Ge, Ge self-interstitial (Ge_i), at the measured lattice, charge +1, spin 1/2, about Cs symmetry, nucleus: Ge with 4 Ge at 2.44 to 2.46 Å, 3.39 Å from the atom with the most spin, mean of 2 alike by PBEsol on HSE06 geometries (remark: this charge is never the stable one) → ∫(ρ↑ − ρ↓) dV over the atom's Voronoi cell 0.017 electrons
Si, C interstitial (C_i), charge +1, spin 1/2, about C2v symmetry, nucleus: Si with 1 C at 1.85 Å and 3 Si at 2.34 to 2.45 Å, 1.85 Å from the atom with the most spin, mean of 2 alike by DD-PBE0 on HSE06 geometries → ∫(ρ↑ − ρ↓) dV over the atom's Voronoi cell 0.018 electrons
4H-SiC (P63mc), In incorporated on the Si sublattice (In_Si), 4H polytype, charge 0, spin 1/2, on the hexagonal site of Si, about C1 symmetry, nucleus: C with 3 Si at 1.85 to 1.86 Å and 1 In at 2.18 Å, with the most spin by r2SCAN on HSE06 geometries → ∫(ρ↑ − ρ↓) dV over the atom's Voronoi cell 0.252 electrons
monoclinic ZrO2 (P21/c), Ti incorporated on the Zr sublattice (Ti_Zr), charge +2, spin 1, about C1 symmetry, nucleus: Zr with 7 O at 2.02 to 2.33 Å, 2.33 Å from the atom with the most spin by PBEsol on HSE06 geometries (remark: a lower, rearranged state exists) → ∫(ρ↑ − ρ↓) dV over the atom's Voronoi cell -0.017 electrons